Simulation summary

Crystal  Space group  Functional  Result
triclinic CsBiP2S6  P-1, No. 2  hybrid DFT (HSE06)  theoretical smallest direct gap 3.22 eV
hexagonal CaRe3B4  P6_3/m, No. 176  DFT (r2SCAN)  B p partial density of states at the Fermi level 0.066 per eV per atom of any kind
orthorhombic LiScTiO4  Ima2, No. 46  DFT (r2SCAN)  enthalpy of formation -3.29 eV/atom
tetragonal HeCoF3  P4/mbm, No. 127  r2SCAN+U fit to orders, Monte Carlo  Néel temperature TN from a fit to the energies of magnetic orderings 567 K